Calculated properties

formula; symmetry; system; theory; remark; result; observed
MnVO4; Cmcm; -; r2SCAN+U; -; calculated band gap 1.18 eV; -
ε-vanadyl phosphate; Cc; -; r²SCAN; -; maximum directional lattice thermal conductivity at room temperature from the Boltzmann transport equation with r2SCAN 9.00 W/m·K; -
AcFeO3; Pm-3m; -; r2SCAN+U; -; "site magnetic moment (max.) 3.90 Bohr magnetons; net magnetization 0.00 T; energy by which FM order is favored over the best competing order -310 meV per magnetic atom"; -
Ti4GaC2; Cmcm; -; r²SCAN; -; electrical resistivity at 300 K 31.6 μΩ cm; -
FeNiPt2; P4/mmm; -; phonons alone in PBEsol, with the spins held in order, at 300 K; -; "phonon-limited electron mean free path at room temperature 36.8 nm; intrinsic (phonon-limited) resistivity ρ at room temperature 4.17 μΩ cm"; -
Ta3Te2; R32; -; r²SCAN; -; "crystallographic density Dx 10.85 g/cc; ΔE vs. competing phases 926 meV atom⁻¹; cohesive energy of the solid 5.08 eV atom⁻¹; electronic density of states at the Fermi level N(EF) 1.01 per eV per atom"; -
ordered Mg0.5Hg0.5Te; R3m; -; AMSET without the carriers' screening of phonons (r2SCAN's bands fitted to HSE06's, with spin-orbit coupling); -; "ratio of POP to total scattering rate for electrons in the pristine crystal at T = 600 K 96 %; n-type power factor anisotropy at 600 K (AMSET, best-axis peak over worst-axis value at the same doping) 1.9; maximum n-type power factor along the best axis at 600 K (AMSET) 4.3 μW/(cm K²); n-type electrical conductivity from AMSET at a carrier density of 10¹⁹ cm⁻³ and T = 600 K 278 S/cm; electron mobility at n = 10¹⁹ cm⁻³ and 600 K (AMSET) 174 cm²/(V s)"; -
Sc2N (100) surface; Fd-3m; -; r²SCAN; -; surface energy γ 1.29 J/m2; -
Ga4TiO8; C2/m; -; HSE06; -; magnetization M 0.00 Bohr magnetons per atom; -
Hf5BN4; Cmcm; -; r²SCAN; -; volume per atom 11.8 Å³ per atom; -
La3B2N4; Immm; -; r²SCAN; -; "crystallographic density Dx 6.40 g/cc; ΔE vs. competing phases -17 meV atom⁻¹; cohesive energy of the solid 6.33 eV atom⁻¹; electronic density of states at the Fermi level N(EF) 0.12 per eV per atom"; density = 6.42 g/cm³ (orthorhombic, calculated from X-ray cell, X-ray diffraction)
Ca2CoTaO6; P2_1/m; -; GGA-PBEsol; -; bulk modulus B0 186 GPa; -
InGa2As3; Cc; -; r²SCAN; -; high-frequency dielectric constant ε∞ (r2SCAN) 12.02; -
PdSnS; P213; (210) surface; r²SCAN; -; surface energy γ 0.91 J/m2; -
Li2Ni3F8; C2/m; -; r²SCAN; -; volume per atom 11.1 Å³ per atom; -
zinc ferrite (ZnFe2O4); Imma; temperature: 300, grain: 50, mass of: Zn, mass: 24.0; Boltzmann equation in r2SCAN+U, with Zn's mass set to 24; without scattering by spins; "b-axis lattice thermal conductivity κl at room temperature from Boltzmann transport theory in r2SCAN+U, with one element assigned a different mass 16.48 W/m·K; lattice thermal conductivity along the c axis at room temperature (BTE, r2SCAN+U, one element's mass altered) 15.86 W/m·K; average lattice thermal conductivity for a grain size of 50 nm at room temperature (BTE, r2SCAN+U, atomic mass of one element changed) 6.78 W/m·K"; -